r²SCAN run on cubic ordered Na0.5K0.5In0.5Ga0.5F3 (space group No. 216) (remark: without LO-TO splitting) finished: maximum zone-center phonon frequency (no LO-TO splitting) = 539 cm^-1
PBEsol+DMFT run on C38-type manganese aluminum germanide, at 10 GPa finished: highest long-lived on-site d-electron moment in the paramagnetic (PM) phase = 1.885 Bohr magnetons, largest instantaneous d-shell magnetic moment = 2.523 Bohr magnetons